Simulation summary

Hf-W-Mn compound Hf₂W₃Mn [R3̄m, no. 166] by r²SCAN => enthalpy of formation -0.09 eV per atom
Ag-Cu-Al compound AgCu₂Al [I4/mmm, no. 139] by HSE06 => enthalpy of formation -0.09 eV per atom